DFT-LDA run on W₂SrBa₂O₉ (R3̄m) (remark: doubtful: the cell and its end members may not have kept one structure) finished: alloy formation enthalpy from the R3̄m parent compounds Ba₃W₂O₉ and Sr₃W₂O₉ = -4.054 meV per atom